Computed values

Calculations on MgMoMn2B4 in Pmmm with DFT (r2SCAN) yield a calculated band-gap energy of 0.00 eV.

Calculations on Mn3Cu in Pmmn (-2.25% uniaxial strain along [001], other dimensions held) with PBEsol+DMFT yield a calculated band-gap energy of 0.00 eV.

With DFT (r2SCAN), we obtain for BaSrH2Br4 in P1 (P1 order with 67% unlike pairs) a calculated band-gap energy of 5.29 eV.

Calculations on MoZrSeTe3 in P3m1 (sheared by +2.25% between the [11-20] and [0001] axes) with PBEsol+DMFT yield a calculated band-gap energy of 0.00 eV.

Calculations on AsSe in P6_3/mmc (P = 4.5 GPa) with MN12-SX yield a calculated band-gap energy of 0.00 eV. In experiments on AsSe (amorphous) at ambient pressure, the optical gap is 1.55 eV (298 K, glass; edge at 15% transmission, 0.178 cm thick (absorption about 8 cm-1), optical transmission).

With sX-LDA, we obtain for CaIn2Pb in P4/mmm a calculated band-gap energy of 0.00 eV.

With PBE0, we obtain for ScInGaCrO6 in R3 a calculated band-gap energy of 4.72 eV.

With DFT (PBEsol), we obtain for Ti2SiGe in C2/m (-1% biaxial strain in the (100) plane) a calculated band-gap energy of 0.00 eV.

Calculations on YZr4Mn5 in P4/mmm with DFT (PBEsol) yield a calculated band-gap energy of 0.00 eV.

With HSE06+D3(BJ), we obtain for Hf2Zr2S5Te3 in Pm (-3.6% uniaxial strain along [001], other dimensions held) a calculated band-gap energy of 0.00 eV.

With DFT (LDA), we obtain for Zr3SSe3Te2 in P3m1 a calculated band-gap energy of 0.00 eV.

With DFT (PBEsol), we obtain for Zr2VSb in P4/mmm (fixed Zr2NbSb cell) a calculated band-gap energy of 0.00 eV.

Calculations on Cu2ZnSnS4 in Pmn2_1 with HSE12s yield a calculated band-gap energy of 1.46 eV.

With hybrid DFT (HSE06), we obtain for AlIn2GaP3Sb in Pm (+1.6% biaxial strain parallel to (001)) a calculated band-gap energy of 1.07 eV.

Calculations on BeMg3SeTe3 in Amm2 with HSE12s yield a calculated band-gap energy of 2.93 eV.

With v2-sregTM, we obtain for ZnAs2Te in R3m (+1% biaxial strain parallel to (0001)) a calculated band-gap energy of 0.55 eV.

Calculations on Pb5SnS6 in P2/m with hybrid DFT (HSE06) yield a calculated band-gap energy of 0.51 eV.

With r2SCANh, we obtain for Cs2NaScCl6 double perovskite (fixed Cs2NaTbCl6 cell) a calculated band-gap energy of 5.25 eV.

Calculations on beta-Y2Si2O7 in C2/m with DFT (PBEsol) yield a calculated band-gap energy of 4.86 eV.

With DFT (PBEsol), we obtain for a 2D sheet of WMo2ReS8 (uniaxial strain of -2% parallel to the shortest primitive vector) a calculated band-gap energy of 0.00 eV.

Calculations on rhombohedral Bi in R-3m (-1.5% uniaxial strain along [11-20]) with DFT (r2SCAN) yield a calculated band-gap energy of 0.00 eV. When unstrained Bi (R-3m) is measured, the smallest direct gap is 0.01 eV (0 K, L-point gap of a semimetal, indirect band overlap).

With HSE06+D3, we obtain for CH4N2S in P2_1/c a calculated band-gap energy of 5.57 eV.

Calculations on NaSbO3 in Cmcm (+2% uniaxial strain along [010]) with HSE06@PBE yield a calculated band-gap energy of 2.37 eV. Experimentally, unstrained NaSbO3 (ilmenite, R-3) has a band gap of 3.6 eV.

With hybrid DFT (HSE06), we obtain for RbKH2I4 in I422 (+3% uniaxial strain along [100], other dimensions held) a calculated band-gap energy of 4.63 eV.